Crystal & System & Functional & Remark & ΔE_seg from a substitutional site in bulk IrAl (negative = attractive) [eV] \\
\hline
P substituting for Ir at the coincidence interface of IrAl(110) with O-terminated α-quartz SiO2(0001) & substituting for Ir 1.3 Å from the interface plane, one solute atom per 1.27 nm², matched at 10:6 surface cells, rotated by 0°, SiO2 strained by 1.4% and -0.6% & DFT-r2SCAN & not checked against measurements; an idealized interface, with no sites tried inside the SiO2; the partner has distorted; the host has moments that may be an artifact & -4.63 \\
Zn substituting for Ir at the Σ3 (111)[1-10] symmetric tilt grain boundary in CsCl-type IrAl & substituting on the most compressed Ir site, one solute atom per 0.62 nm² & DFT-r2SCAN & not checked against measurements & -0.31 \\